First-principles data

Mg3Sc4Rh (P4/mmm) by r²SCAN => DOS within ~0.2 eV of EF 0.813 states/eV per atom, highest spin moment of any atom 0.234 μB